DFT results

- MgTlF3 (space group Pm-3m), neutral Tl interstitial, 40-atom cell: GGA-PBEsol (remark: doubtful) net spin magnetic moment per cell 0.481 Bohr magnetons, max. atomic spin moment ms 0.079 Bohr magnetons
- Cs3Na3As2 (space group R-3m, No. 166), neutral point defect V_Na, 32 atoms/cell: HSE12s net spin magnetic moment per cell 1 Bohr magnetons, max. atomic spin moment ms 0.344 Bohr magnetons
- MgZnSiO4 (space group Pmc21, No. 26), point defect Li_Mg, sublattice concentration 1/4: r²SCAN net spin magnetic moment per cell 1 Bohr magnetons, max. atomic spin moment ms 0.213 Bohr magnetons
- RbSO4F (space group P-1, No. 2), point defect P_S, x_P = 25%: GGA-PBEsol net spin magnetic moment per cell 1 Bohr magnetons, max. atomic spin moment ms 0.300 Bohr magnetons
- Al3PAs2 (space group I-4m2, No. 119), neutral point defect H_i, 30 atoms/cell: r²SCAN net spin magnetic moment per cell 1.002 Bohr magnetons, max. atomic spin moment ms 0.112 Bohr magnetons, median optical transition energy 4.802 eV
- Cs2PtP2 (space group Cmcm), neutral Cs vacancy (14-fold site), 30-atom cell: r²SCAN+D3(BJ) (remark: doubtful: the moment doesn't fit the electron count, so bands are partly filled on this k-mesh) net spin magnetic moment per cell 0.500 Bohr magnetons, max. atomic spin moment ms 0.082 Bohr magnetons
- Ba2LaRuO6 (space group P-1, No. 2), point defect Y_Ba, sublattice concentration 1/6: r²SCAN (remark: not the ground state) net spin magnetic moment per cell 8 Bohr magnetons
- Cu2ZnSiS4 (space group Pmn21), Pb substituting for Cu, 1 in 8: LDA (remark: doubtful) net spin magnetic moment per cell 0.395 Bohr magnetons, max. atomic spin moment ms 0.194 Bohr magnetons
- Li7TaO6 (space group R3, No. 146), point defect Si_Li (site 3 of 3), x_Si = 3.57%: GGA-PBEsol net spin magnetic moment per cell 1 Bohr magnetons
- Mg8O2AsS5 (space group Cc), middle pair: PBEsol+D3 net spin magnetic moment per cell 2 Bohr magnetons, max. atomic spin moment ms 0.600 Bohr magnetons
- BaMgLaRuO6 (space group I-4, No. 82), point defect Sr_Ba, sublattice concentration 1/4: vdW-DF2 (remark: not the ground state) net spin magnetic moment per cell 12 Bohr magnetons, max. atomic spin moment ms 1.908 Bohr magnetons
- Ti2Cr2CN3 (space group R-3m, No. 166), neutral point defect Cr_Ti, 32 atoms/cell: HISS net spin magnetic moment per cell 23.38 Bohr magnetons, max. atomic spin moment ms 2.658 Bohr magnetons
- KTeOF3 (space group P21), V substituting for Te, 1 in 4: rev-vdW-DF2 net spin magnetic moment per cell 1.002 Bohr magnetons, max. atomic spin moment ms 0.965 Bohr magnetons
- BaSi4O9 (space group P-6c2, No. 188), point defect Sb_Si (6-fold site), sublattice concentration 1/8: GGA-PBEsol net spin magnetic moment per cell 0.998 Bohr magnetons, max. atomic spin moment ms 0.300 Bohr magnetons
- chalcopyrite CdSnP2 (space group I-42d), Co substituting for Sn, 1 in 8: r²SCAN net spin magnetic moment per cell 1 Bohr magnetons, max. atomic spin moment ms 1.143 Bohr magnetons
- TlNbOF4 (space group C2, No. 5), point defect Ge_Nb, sublattice concentration 1/4: SOGGA net spin magnetic moment per cell 1 Bohr magnetons, max. atomic spin moment ms 0.700 Bohr magnetons